First-principles data

We ran DFT-r2SCAN on V2FePtN (P4/mmm) and found that its calculated E_g (with SOC) is 0.00 eV.

When Ba2MgIn2Sb4 (C2/m) is calculated with DFT-HSE06, the calculated E_g (with SOC) is 0.00 eV.

We ran DFT-r2SCAN on Ta2RuPt (I4/mmm) and found that its calculated E_g (with SOC) is 0.00 eV.

When Ta4CrMn3 (P4/mmm) is calculated with DFT-r2SCAN, the calculated E_g (with SOC) is 0.00 eV.

When TaWMo (I4mm) is calculated with DFT-r2SCAN, the calculated E_g (with SOC) is 0.00 eV.

When LaRhIrGe2 (I-4m2) is calculated with DFT-r2SCAN, the calculated E_g (with SOC) is 0.00 eV.

We ran DFT-r2SCAN on Au5Si2Bi2 (P-1) and found that its calculated E_g (with SOC) is 0.00 eV.

When V3WCr2 (P4/mmm) is calculated with DFT-r2SCAN, the calculated E_g (with SOC) is 0.00 eV.

We ran DFT-r2SCAN on Fe2Pd6Pt (P2_1/c) and found that its calculated E_g (with SOC) is 0.00 eV.

We ran DFT-r2SCAN on NaTl2Rh3O8 (R3m) and found that its calculated E_g (with SOC) is 0.00 eV.

When Ca2ZnBi2 (Ibam) is calculated with r²SCAN+rVV10, the calculated E_g (with SOC) is 0.00 eV.

When SnTaTe2 (P6_3/mmc) is calculated with DFT-HSE06, the calculated E_g (with SOC) is 0.00 eV.

When Ni5Pt4Cu (C2/m) is calculated with DFT-r2SCAN, the calculated E_g (with SOC) is 0.00 eV.

When YScAu4Al2 (R-3m) is calculated with DFT-r2SCAN, the calculated E_g (with SOC) is 0.00 eV.

When BaSrSb2As2 (Pm) is calculated with DFT-HSE06, the calculated E_g (with SOC) is 0.00 eV.

We ran DFT-r2SCAN on HfTa4Ir5 (P4/mmm) and found that its calculated E_g (with SOC) is 0.00 eV.

When Tl4Pr3DyS8 (R-3m) is calculated with r²SCAN+rVV10 (remark: 4f levels left out), the calculated E_g (with SOC) is 1.60 eV.

When Ca2Rh5B2Sb (P4/mbm) is calculated with DFT-r2SCAN, the calculated E_g (with SOC) is 0.00 eV.

When Mn2Ir5SiB2 (P4/mbm) is calculated with DFT-r2SCAN, the calculated E_g (with SOC) is 0.00 eV.

We ran DFT-HSE06 on TiTe (I4_1md) and found that its calculated E_g (with SOC) is 0.00 eV.

When Tl3Sc2PaS6 (C2/m) is calculated with r²SCAN+rVV10, the calculated E_g (with SOC) is 0.00 eV.

When Sr4Pt3Zn (Pmm2) is calculated with DFT-r2SCAN, the calculated E_g (with SOC) is 0.00 eV.

When TiNiSi-type LaPtSn is calculated with DFT-r2SCAN, the calculated E_g (with SOC) is 0.00 eV.

We ran DFT-r2SCAN on HfCuAg (P4/nmm) and found that its calculated E_g (with SOC) is 0.00 eV.